Simulation summary

Crystal & Symmetry & Method & Enthalpy of formation [eV/atom] & expt. \\
\hline
Mn4Al3 & C2/m & DFT (r2SCAN) & -0.17 & - \\
BaZnSbF & P4/nmm & DFT (r2SCAN) & -2.01 & - \\
Sc5HfN6 & C2/m & DFT (r2SCAN) & -2.20 & - \\
Y12Cu5In & Immm & DFT (PBEsol) & -0.21 & - \\
Ti4PdCu & Cmmm & DFT (r2SCAN) & -0.28 & - \\
alpha-PbO & P4/nmm & optB86b-vdW & -1.19 & formation enthalpy = -219 kJ/mol (α, tetragonal) \\
Magnéli phase V6O11 & - & r²SCAN+U & -2.49 & formation enthalpy = -4096.8 kJ/mol, or -2.4977 eV/atom (298 K) \\
MgV4O9 & P4/n & r²SCAN+U & -2.52 & - \\
CuNi7S16 & R-3 & DFT (r2SCAN) & -0.40 & - \\
Pd2Zn & Pnma & DFT (r2SCAN) & -0.48 & - \\
NpNi4As2 & P42/mnm & DFT (r2SCAN) & -0.56 & - \\
PtGeTe & P213 & DFT (r2SCAN) & -0.48 & - \\